Simulation summary

Crystal & System & Functional & Remark & Electron optical mass [mₑ] & Unscreened free-carrier plasma energy [eV] \\
\hline
InGaZnO4 (space group R3m) doped with 3.1×10²¹ cm⁻³ Sn on 25% of the Ga sites & periodically doped crystal, Ga and Zn segregated by layer, neutral dopants, cell held at the pristine r2SCAN size and shape, no spin-orbit interaction & r2SCAN meta-GGA & the same calculation in HSE06 missed its lab check & 0.691 & 2.47 \\